Relaxed structures from a DFT study of the aqueous cleavage of the Si-N bond of Si(NH2)2(OH)-NHSiH3 (a cluster model of silicon nitride) by F⁻; no further explicit waters

They can include metastable forms and fragments. Learned potentials proposed many of the starting structures.

The reactants' complex (1 F, 9 H, 3 N, 1 O and 2 Si atoms, charge -1, singlet), relaxed in B3LYP-D4 in a continuum of water:
16
pbc="F F F"
N 1.479 0.349 -1.536
Si 0.101 -0.048 -0.59
N -0.773 -1.15 -1.584
O -0.933 1.133 -0.132
N 0.706 -0.611 0.933
Si 0.166 -0.185 2.512
F -2.325 2.304 -1.751
H 1.374 0.589 -2.519
H 2.248 0.869 -1.118
H -1.713 -1.425 -1.308
H -0.287 -1.937 -2.01
H -1.526 1.621 -0.846
H 1.449 -1.308 0.897
H -1.286 -0.443 2.717
H 0.393 1.248 2.842
H 0.924 -1.006 3.493

The products' complex (1 F, 9 H, 3 N, 1 O and 2 Si atoms, charge -1, singlet), relaxed in B3LYP-D4 in a continuum of water:
16
pbc="F F F"
N 1.851 0.766 -1.084
Si 1.151 1.346 0.391
N 1.204 0.01 1.468
O -0.262 2.051 0.4
N -2.143 -0.072 -0.404
Si -1.552 -1.683 -0.464
F 2.309 2.46 0.825
H 1.358 0.011 -1.559
H 2.147 1.457 -1.772
H 2.053 -0.532 1.611
H 0.613 -0.006 2.295
H -1.512 0.685 -0.089
H -3.093 0.084 -0.068
H -1.287 -2.349 0.846
H -2.556 -2.527 -1.167
H -0.28 -1.701 -1.23

An intermediate (1 F, 9 H, 3 N, 1 O and 2 Si atoms, charge -1, singlet), relaxed in B3LYP-D4 in a continuum of water:
16
pbc="F F F"
N -0.896 1.718 -0.942
Si 0.171 0.397 -0.515
N 1.923 0.51 -0.557
O 0.069 -0.235 -2.174
N -0.526 -1.055 0.209
Si -0.814 -1.322 1.874
F 0.232 1.055 1.164
H -0.907 2.547 -0.356
H -0.998 1.967 -1.923
H 2.387 0.584 -1.459
H 2.4 1.077 0.139
H 0.567 -1.055 -2.287
H -0.821 -1.792 -0.427
H 0.403 -1.305 2.734
H -1.797 -0.399 2.51
H -1.395 -2.693 2.01
